{"compound": "scheelite-type calcium molybdate(001) slab", "system": "5.8 Å thick", "method": "DFT-PBE", "avg. NN distance rNN [angstrom]": 1.873, "geometric slab thickness excluding atomic radii [angstrom]": 4.764, "minimum interatomic distance [angstrom]": 1.756}
{"compound": "PbCdSeTe(11-20) slab", "space_group": "R3m, no. 160", "system": "4.2 Å thick", "method": "DFT (LDA)", "avg. NN distance rNN [angstrom]": 2.679, "geometric slab thickness excluding atomic radii [angstrom]": 2.616, "minimum interatomic distance [angstrom]": 2.597}
{"compound": "w-aluminum nitride(10-10) slab", "system": "8.1 Å thick", "method": "DFT-PBE", "avg. NN distance rNN [angstrom]": 1.831, "geometric slab thickness excluding atomic radii [angstrom]": 6.227, "minimum interatomic distance [angstrom]": 1.774}
{"compound": "TaSiC₂(11-20) slab", "space_group": "P6₃mc, no. 186", "system": "6.4 Å thick", "method": "DFT-PBEsol", "avg. NN distance rNN [angstrom]": 1.889, "geometric slab thickness excluding atomic radii [angstrom]": 4.943, "minimum interatomic distance [angstrom]": 1.805}
{"compound": "Ge3STe2", "space_group": "Cm", "system": "(010) surface, 8.1 Å film", "method": "DFT-PBEsol", "avg. NN distance rNN [angstrom]": 2.606, "geometric slab thickness excluding atomic radii [angstrom]": 6.458, "minimum interatomic distance [angstrom]": 2.428}
{"compound": "Cu₃Sn(0001) slab", "space_group": "P6₃/mmc, no. 194", "system": "10.8 Å thick", "method": "DFT-PBE", "avg. NN distance rNN [angstrom]": 2.641, "geometric slab thickness excluding atomic radii [angstrom]": 9.167, "minimum interatomic distance [angstrom]": 2.585}
{"compound": "Si₅CGe₄(11-20) slab", "space_group": "R3m, no. 160", "system": "7.5 Å thick", "method": "DFT-PBEsol", "avg. NN distance rNN [angstrom]": 2.226, "geometric slab thickness excluding atomic radii [angstrom]": 6.997, "minimum interatomic distance [angstrom]": 1.803}
{"compound": "TaWS₄", "space_group": "C2/m, no. 12", "system": "two-dimensional crystal, 1L nanosheet", "method": "PBE+D3(BJ)", "avg. NN distance rNN [angstrom]": 2.428, "thickness excluding van der Waals radii [angstrom]": 3.153, "a-axis lattice constant [angstrom]": 3.243, "lattice parameter b [angstrom]": 5.630}
{"compound": "Hf₃TiS₈", "space_group": "P2/m, no. 10", "system": "two-dimensional crystal, 1L nanosheet", "method": "r2SCAN+D3(BJ)", "avg. NN distance rNN [angstrom]": 2.490, "thickness excluding van der Waals radii [angstrom]": 2.921, "a-axis lattice constant [angstrom]": 3.582, "lattice parameter b [angstrom]": 12.38}
{"compound": "MgCdZn₂S₄(11-20) slab", "space_group": "P3m1, no. 156", "system": "4.0 Å thick", "method": "DFT-PBE", "avg. NN distance rNN [angstrom]": 2.310, "geometric slab thickness excluding atomic radii [angstrom]": 2.511, "minimum interatomic distance [angstrom]": 2.269}
{"compound": "Al₃InP₂Sb₂(010) slab", "space_group": "Cm, no. 8", "system": "6.3 Å thick", "method": "DFT-PBE", "avg. NN distance rNN [angstrom]": 2.467, "geometric slab thickness excluding atomic radii [angstrom]": 4.980, "minimum interatomic distance [angstrom]": 2.322}
{"compound": "WC-type molybdenum phosphide(11-20) slab", "system": "8.0 Å thick", "method": "DFT-PBEsol", "avg. NN distance rNN [angstrom]": 2.399, "geometric slab thickness excluding atomic radii [angstrom]": 6.651, "minimum interatomic distance [angstrom]": 2.368}
{"compound": "fcc platinum(001) slab", "system": "6.0 Å thick", "method": "DFT-PBE", "avg. NN distance rNN [angstrom]": 2.759, "geometric slab thickness excluding atomic radii [angstrom]": 3.834, "minimum interatomic distance [angstrom]": 2.759}
{"compound": "Bi₃SbSeTe₅(010) slab", "space_group": "Cm, no. 8", "system": "4.3 Å thick", "method": "DFT-PBE", "avg. NN distance rNN [angstrom]": 2.799, "geometric slab thickness excluding atomic radii [angstrom]": 4.733, "minimum interatomic distance [angstrom]": 2.575}
{"compound": "CdHgSTe(11-20) slab", "space_group": "R3m, no. 160", "system": "8.7 Å thick", "method": "DFT-PBEsol", "avg. NN distance rNN [angstrom]": 2.551, "geometric slab thickness excluding atomic radii [angstrom]": 7.481, "minimum interatomic distance [angstrom]": 2.469}
{"compound": "CrCo₂Si(110) slab", "space_group": "Fm-3m, no. 225", "system": "5.9 Å thick", "method": "DFT-PBEsol", "avg. NN distance rNN [angstrom]": 2.342, "geometric slab thickness excluding atomic radii [angstrom]": 4.149, "minimum interatomic distance [angstrom]": 2.269}
{"compound": "Ta2W2Mo", "space_group": "I4mm", "system": "(110) surface, 6.8 Å film", "method": "DFT-PBE", "avg. NN distance rNN [angstrom]": 2.711, "geometric slab thickness excluding atomic radii [angstrom]": 4.511, "minimum interatomic distance [angstrom]": 2.638}
{"compound": "CoAl₆(001) slab", "space_group": "C2/m, no. 12", "system": "19.0 Å thick", "method": "DFT-PBE", "avg. NN distance rNN [angstrom]": 2.604, "geometric slab thickness excluding atomic radii [angstrom]": 18.16, "minimum interatomic distance [angstrom]": 2.507}
{"compound": "CuGaSSe", "space_group": "P3m1", "system": "(11-20) surface, 3.9 Å film", "method": "DFT-PBEsol", "avg. NN distance rNN [angstrom]": 2.276, "geometric slab thickness excluding atomic radii [angstrom]": 2.787, "minimum interatomic distance [angstrom]": 2.263}
{"compound": "L10 iron palladium(110) slab", "system": "5.7 Å thick", "method": "DFT-PBE", "avg. NN distance rNN [angstrom]": 2.626, "geometric slab thickness excluding atomic radii [angstrom]": 3.867, "minimum interatomic distance [angstrom]": 2.587}
{"compound": "WMo3Se2Te6", "space_group": "Pm", "system": "sheet, 2 layers", "method": "PBE+D3(BJ)", "avg. NN distance rNN [angstrom]": 2.662, "thickness excluding van der Waals radii [angstrom]": 23.68, "average interlayer spacing [angstrom]": 13.20}
{"compound": "α-TiO", "space_group": "C2/m", "system": "(100) surface, 9.7 Å film", "method": "DFT-PBEsol", "avg. NN distance rNN [angstrom]": 1.949, "geometric slab thickness excluding atomic radii [angstrom]": 8.527, "minimum interatomic distance [angstrom]": 1.815}
{"compound": "ferrite (iron)", "system": "(110) face, 10.0 Å thick", "method": "DFT-PBE", "avg. NN distance rNN [angstrom]": 2.448, "geometric slab thickness excluding atomic radii [angstrom]": 8.020, "minimum interatomic distance [angstrom]": 2.448}
{"compound": "HfNb₂CN₂(010) slab", "space_group": "Imm2, no. 44", "system": "6.6 Å thick", "method": "DFT-PBEsol", "avg. NN distance rNN [angstrom]": 2.134, "geometric slab thickness excluding atomic radii [angstrom]": 4.632, "minimum interatomic distance [angstrom]": 2.027}